crystal & space group & system & method & remark & result & experimental value \\
\hline
VOS & Cmmm & at 8 GPa & DFT (PBE) & - & N(E) within ~0.2 eV of E$_F$ 0.483 states/eV per atom; electron spin polarization in an energy window around E$_F$ 48.92 % & - \\
cubic TaMo$_3$C$_4$ & Pm$\bar{3}$m & - & DFT (PBE) & doubtful & N(E) within ~0.2 eV of E$_F$ 0.573 states/eV per atom; elastic modulus C$_{11}$ 673.4 GPa & - \\
orthorhombic Ta$_2$W$_2$C$_3$N & Fmm2 & -4.5% biaxial strain in the (001) plane, other dimensions held & rSCAN & - & N(E) within ~0.2 eV of E$_F$ 0.319 states/eV per atom & - \\
orthorhombic CaZn$_2$ & Imma & - & DFT (PBEsol) & - & N(E) within ~0.2 eV of E$_F$ 0.516 states/eV per atom; melting point 961.0 K & melting point = 690 °C, or 963 K \\